We ran PBE0-D3(BJ)/SMD//B3LYP-D4 on the aqueous cleavage of the Si-N bond of Si(NHSiH3)2(NH2)-NH2 (a cluster model of silicon nitride) by water (helped by H2PO4⁻) (3 further explicit waters, etchant at 1 mol/L, associative path) (remark: this method missed its lab check; the change with temperature is unreliable; ωB97M-V's Si-N barriers are far below those from measured etch rates) and found that its log10 of the Eyring rate per bond in s⁻¹ (80 °C, 1 mol/L of etchant) is 4.1 and its log10 of the Eyring rate per bond in s⁻¹ (160 °C, 1 mol/L of etchant) is 5.5.